At the Boltzmann transport with scattering in proportion to the density of states (r2SCAN's bands fitted to HSE06's, with spin-orbit coupling) level, Cu2TiSe3 in C2/m (temperature: 600, bands: hse06, doping: 19) shows a Seebeck coefficient α at 600 K for 10¹⁹ cm⁻³ electron doping with relaxation time τ ∝ 1/DOS of -410 uV/K and a S (p = 10¹⁹ cm⁻³, T = 600 K, 1/τ ∝ DOS) of 302 uV/K.

According to r2SCAN, the (112) surface plane of Dy-Cu-Zn compound DyCu4Zn2 in I4/mmm, #139 has a surface energy σ of 1.4 J/m2.

According to rev-vdW-DF2, the gold gallium selenide AuGaSe2 in I-42d, #122 has a volumetric mass density of 7.04 g/cm³ and an energy above the convex hull of competing phases of 91 meV/atom.

According to r2SCANh, of the electrons alone, at long wavelengths, TmCuSe2 in P3m1 has a birefringence δ of 0.080 and a refractive index (RI) of 2.764.